{"compound": "La4Ti3O12", "space_group": "R-3", "system": "hafnium on the titanium site (Hf_Ti) (site 2 of 2), 1 in 6", "method": "DFT-r2SCAN", "remark": "doubtful", "ΔE_sub [eV]": -0.59}
{"compound": "Ba3SrCu4O6", "space_group": "P1", "method": "DFT-PBEsol", "calculated band gap [eV]": 1.76}
{"compound": "HfTiNbSi6", "space_group": "Imm2", "method": "PET-OMat-S (machine-learned potential)", "modulus of rigidity (Hill average) [GPa]": 67.86, "Young's modulus E in the Hill approximation [GPa]": 174.8, "ν_H": 0.288, "v_L (polycrystal) [km s⁻¹]": 6.190, "transverse elastic wave velocity in the polycrystal [km s⁻¹]": 3.379, "Debye temperature (elastic) [K]": 453.5}
{"compound": "Ag5In3", "space_group": "P3m1", "system": "platinum on the silver site (Pt_Ag) (site 3 of 5), 1 in 20", "method": "TASK", "electronic density of states near the Fermi level (within about 0.4 eV) [states/eV per atom]": 0.303}